RPBE predicts that the (001) surface of Dy₄Ni₃Ge (space group Pmm2, no. 25) has a DFT-RPBE adsorption energy E_ads of N of -0.96 eV.
RPBE gives the (101) surface of Hf₂Cu₂In (space group P4₂/mnm, no. 136) a DFT-RPBE adsorption energy E_ads of N of -1.92 eV.
RPBE predicts that the (0001) surface of Ti3V2Ge3 (space group P63/mcm) has a DFT-RPBE adsorption energy E_ads of N of -2.25 eV.
RPBE gives the (010) surface of Sr₇Sn₃O₂ (space group Cmmm, no. 65) a DFT-RPBE adsorption energy E_ads of N of 0.60 eV.
RPBE predicts that the (010) surface of Ca₇Pb₃O₂ (space group Cmmm, no. 65) has a DFT-RPBE adsorption energy E_ads of N of 0.47 eV.
RPBE gives the (101) surface of TmRuP (space group Pnma, no. 62) a DFT-RPBE adsorption energy E_ads of N of -0.62 eV.
RPBE gives the (211) surface of Nb₄CoSi (space group P4/mcc, no. 124) a DFT-RPBE adsorption energy E_ads of N of -2.20 eV.
RPBE gives the (0001) surface of Y₅Ir₃ (space group P6₃/mcm, no. 193) a DFT-RPBE adsorption energy E_ads of N of -1.20 eV.
RPBE gives LaZn3In (space group I4mm) (remark: −0.66 eV on another face) a DFT-RPBE adsorption energy E_ads of N of -0.15 eV.
RPBE predicts that ScNi3Ga2 (space group P63/mmc) (remark: −1.07 eV on another face) has a DFT-RPBE adsorption energy E_ads of N of 0.45 eV.
RPBE gives Y4As3S (space group I4/mmm) a DFT-RPBE adsorption energy E_ads of N of 0.73 eV.
RPBE predicts that the (10-10) surface of Zr3SnN2 (space group P63/mmc) has a DFT-RPBE adsorption energy E_ads of N of -0.61 eV.